r2SCAN run on silicon clathrate VIII finished: powder SHG coefficient = 16.1 pm/V, maximum second-order NLO coefficient d for co-polarized fundamental and SH waves = 22.0 pm/V, index of refraction = 3.296, Miller's delta = 0.017 pm/V; vs experimental value: Si (amorphous): refractive index = 3.62 (at 20830 nm)